Simulation summary

Q: What does r2SCAN give for monoclinic Mg4NiGa (C2/c)?
A: The mean atomic volume is 19 Å³ per atom.

Q: What does r2SCAN give for tetragonal La2RuPt3Si4 (P-4m2)?
A: The incompressibility is 157 GPa.

Task: estimate the r2SCAN result for K2Pb4Si8O21 (P-1).
Answer: ΔEf -2.6 eV/atom

Task: estimate the r2SCAN result for orthorhombic Ag5ZnAl (Cmcm).
Answer: electric field gradient Vzz at Zn -5.40 ×10²¹ V/m², asymmetry parameter of the electric field gradient at Zn 0.40, magnitude of e²qQ/h at the Zn site 15.9 MHz, highest ν_NQR(Zn) 4.64 MHz, electric field gradient Vzz at Al 2.59 ×10²¹ V/m² and asymmetry parameter of the electric field gradient at Al 0.32

Q: What does r2SCAN give for tetragonal Sc2MgPt3 (P4/mmm)?
A: The interband ε2 at 3 eV is 4.9 and the interband ε2 at 5 eV is 13.

Q: What does r2SCAN+rVV10 shifted to the HSE06 gap give for orthorhombic thallium fluoride (Pbcm)?
A: The refractive index for 589 nm light polarised parallel to the a-axis is 2.19, the b-axis refractive index at 589 nm is 2.24 and the index of refraction for c-polarized light (589 nm) is 2.26.
Measurements on it find a refractive index of 2.055 (at 589 nm).

Q: What does r2SCAN+rVV10 shifted to the HSE06 gap give for Ba2SrTe3 (P-3m1)?
A: The static index of refraction (electronic only) is 2.33, the electronic part of the relative permittivity (εel) is 5.42, the n(589 nm) is 2.52, the zero-frequency electronic birefringence Δn(0) is 0.004, the birefringence at 589 nm is 0.007 and the optical absorption edge at 1 μm⁻¹ (direct transitions only) is 2.84 eV.

Q: What does r2SCAN give for ZrNiIr (P63/mmc)?
A: The mean atomic volume is 15 Å³ per atom.

Task: estimate the r2SCAN result for monoclinic PbTe5O11 (C2/c).
Answer: electric field gradient Vzz at Pb 12.0 ×10²¹ V/m² and asymmetry parameter of the electric field gradient at Pb 0.44

Q: What does r2SCAN give for β-potassium chromate?
A: The 3p orbital population per K atom (occupied states) is 6.0, the VBM-referenced center of mass of the occupied K 3p partial DOS is -11.03 eV, the 3d orbital population per Cr atom (occupied states) is 3.9, the VBM-referenced center of mass of the occupied Cr 3d partial DOS is -3.29 eV, the 2p orbital population per O atom (occupied states) is 4.8 and the VBM-referenced center of mass of the occupied O 2p partial DOS is -1.67 eV.

Q: What does r2SCAN give for hexagonal Ti6RhGe2 (P-62m)?
A: The elastic stiffness constant C11 is 232 GPa, the elastic stiffness constant C12 is 89.8 GPa, the elastic stiffness constant C13 is 113 GPa, the elastic stiffness constant C33 is 155 GPa and the elastic stiffness constant C44 is 86.2 GPa.

Task: estimate the r2SCAN result for tetragonal VIr5Al4 (P4/mmm).
Answer: max. atomic-sphere spin moment ms 1.01 Bohr magnetons

Q: What does r2SCAN+U give for Rb2TlNpBr6 (P21/c)?
A: The Np spin moment magnitude (with SOC) is 3.65 Bohr magnetons and the net spin magnetic moment including spin–orbit interaction is 3.88 μB per formula unit.

Task: estimate the r2SCAN+rVV10 result for orthorhombic KLuBeSe3 (Cmcm).
Answer: Bader volume averaged over K sites 21.2 Å^3, Bader volume averaged over Lu sites 14.0 Å^3, Bader volume averaged over Be sites 2.6 Å^3 and Bader volume averaged over Se sites 37.1 Å^3

Q: What does HSE06 give for monoclinic Tl2YScTe4 (P2/m)?
A: The calculated energy band gap is 0.7 eV.

Task: estimate the r2SCAN result for HfFe4Al8 (I4/mmm).
Answer: orbital-resolved DOS at EF for Hf 5d (eV⁻¹ per Hf atom) 0.66, orbital-resolved DOS at EF for Fe 3d (eV⁻¹ per Fe atom) 0.72 and orbital-resolved DOS at EF for Al 3p (eV⁻¹ per Al atom) 0.15

Q: What does r2SCAN+rVV10 give for orthorhombic LiCaPaS4 (Imma)?
A: The splitting of the top two valence bands is 0.38 eV.

Q: What does HSE06 give for triclinic Fe9Ti7O24 (P1)?
A: The calculated energy band gap is 1.6 eV.

Q: What does r2SCAN give for rhombohedral Cs2Sr(CO3)2 (R-3m)?
A: The in-plane (ab) electron effective mass is 0.70 m0 and the electron mass parallel to the c-axis is 3.5 m0.

Q: What does r2SCAN give for hexagonal Ag6SnBi (P-6m2)?
A: The real part ε1 of the complex permittivity for 633 nm light is -12 and the imaginary relative permittivity (2nk) at 633 nm is 17.

Task: estimate the r2SCAN+U result for monoclinic Lu2CuB4O10 (P2_1/c).
Answer: ΔEf -2.9 eV/atom

Q: What does r2SCAN+rVV10 give for monoclinic C12H14CaN8 (P2_1/c)?
A: The electric field gradient Vzz at Ca is -0.53 ×10²¹ V/m², the asymmetry parameter of the electric field gradient at Ca is 0.84, the magnitude of e²qQ/h at the Ca site is 0.523 MHz and the highest ν_NQR(Ca) is 0.104 MHz.

Task: estimate the r2SCAN result for tetragonal Ti2Ni2Pt (P4/mbm).
Answer: interband ε2 at 3 eV 26 and interband ε2 at 5 eV 8.4

Q: What does r2SCAN+U give for triclinic CaY3Ti4O12 (P1)?
A: The B/G ratio is 2.13, the longitudinal acoustic velocity is 7.72 km/s, the transverse wave speed cT is 4.14 km/s, the vm is 4.63 km/s, the θ_Debye is 609 K and the κph,min is 1.7 W/m-K.

Q: What does r2SCAN give for rhombohedral Sc2NiIr3 (R-3m)?
A: The Bader partial charge averaged over Sc sites is 1.64 e, the Bader partial charge averaged over Ni sites is -0.10 e and the Bader partial charge averaged over Ir sites is -1.06 e.

Task: estimate the r2SCAN+U result for triclinic V5W3O20 (P-1).
Answer: ΔE_hull 25 meV per atom and density 5.27 g/cm^3
Experiment gives V5W3O20 (monoclinic, R-Nb2O5 type, C2/m) a density of 5.21 g/cm³ (X-ray density).

Task: estimate the r2SCAN result for monoclinic Pd8Ga2As (C2/m).
Answer: reflectance at 450 nm 49 %, reflectance at 550 nm 54 %, reflectance at 633 nm 55 % and reflectance at 650 nm 55 %

Q: What does r2SCAN give for orthorhombic Au14SnGe (Amm2)?
A: The first-neighbor distance r(Au–Ge) is 2.90 Å, the first-neighbor distance r(Au–Au) is 2.91 Å and the first-neighbor distance r(Au–Sn) is 2.91 Å.

Q: What does r2SCAN give for orthorhombic CaRu2CP (Cmcm)?
A: The real part ε1 of the complex permittivity for 633 nm light is 5.7 and the imaginary relative permittivity (2nk) at 633 nm is 15.

Q: What does r2SCAN give for orthorhombic LaPdZn2 (Cmcm) (remark: metallic, and in good metals electrons carry most of the heat)?
A: The B/G ratio is 3.89, the longitudinal acoustic velocity is 3.62 km/s, the transverse wave speed cT is 1.58 km/s, the vm is 1.79 km/s, the θ_Debye is 197 K and the κph,min is 0.51 W/m-K.

Q: What does r2SCAN+rVV10 give for orthorhombic Ba2MgS3 (Pnma)?
A: The splitting of the top two valence bands is 0.01 eV.

Task: estimate the r2SCAN result for CaTa2O6 (Fm-3m).
Answer: me* 0.45 m0